{"formula": "GeIrF8", "sg": "C2/c", "xc": "r2SCAN+rVV10", "remark": "the magnetic order is undecided", "maximum on-site magnetic moment [μ_B]": 0.43, "saturation magnetic polarisation Js [T]": 0.00, "energy of the lowest non-ferromagnetic order relative to the ferromagnetic state [meV per magnetic atom]": -1}
{"formula": "Na4WSe4S", "sg": "P21", "xc": "r²SCAN", "E_form [eV atom⁻¹]": -1.0}
{"formula": "In5Ge3", "sg": "I4/mcm", "xc": "r²SCAN", "theoretical VBM–CBM gap [eV]": 0.0}
{"formula": "Fr3SbTe4", "sg": "I-43m", "xc": "AFQMC on the volume (with the RPA's size correction)", "V0 (AFQMC) [Å3/atom]": 49.21, "AFQMC volume correction [%]": 0.5, "AFQMC bulk modulus [GPa]": 11}
{"formula": "Nb4V3Mn11(0001) slab", "sg": "P-3m1", "xc": "r²SCAN", "work function φ [eV]": 3.4}
{"formula": "GaBS3", "sg": "R-3c", "xc": "HSE06", "theoretical minimum direct energy gap [eV]": 0.94, "theoretical band-gap energy (incl. SOC) [eV]": 0.77}
{"formula": "AgIn2SbTe2", "sg": "I-4m2", "xc": "r2SCAN+rVV10", "crystal density [g/cm^3]": 5.84, "energy relative to competing phases [meV atom⁻¹]": 17, "cohesive energy [eV atom⁻¹]": 2.99}
{"formula": "ThNI", "sg": "P4/nmm", "xc": "G0W0@r2SCAN, before the exciton", "theoretical G0W0 band gap without excitonic effects [eV]": 4.19}
{"formula": "PdTe7O15(10-1) slab", "sg": "P1", "xc": "r2SCAN+rVV10", "E_surf [J m⁻²]": 0.6}
{"formula": "Sc3Co8Ni12P6", "sg": "Fm-3m", "xc": "r²SCAN", "crystal density [g/cm^3]": 7.46, "energy relative to competing phases [meV atom⁻¹]": 87, "cohesive energy [eV atom⁻¹]": 4.88, "electronic DOS g(EF) [per eV per atom]": 0.44}
{"formula": "Nb2V5BeSiB4", "sg": "P4/mcc", "xc": "r²SCAN", "magnetic moment per atom [Bohr magnetons per atom]": 0.0}
{"formula": "LaCo4B4", "sg": "P42/n", "case": "(130) surface, no spin", "xc": "r²SCAN", "E_surf [J m⁻²]": 1.8}
{"formula": "MoMn2", "sg": "P63/mmc", "xc": "r²SCAN", "E_form [eV atom⁻¹]": 0.1}
{"formula": "NaV4S8", "sg": "Cm", "xc": "r²SCAN", "magnetic moment per atom [Bohr magnetons per atom]": 0.4}
{"formula": "Na3Sr5Nb4V4O24", "sg": "C2", "xc": "r²SCAN", "magnetic moment per atom [Bohr magnetons per atom]": 0.1}
{"formula": "ScAs3Se6", "sg": "C2/c", "xc": "r2SCAN+rVV10", "crystal density [g/cm^3]": 4.85, "energy relative to competing phases [meV atom⁻¹]": 6, "cohesive energy [eV atom⁻¹]": 3.55}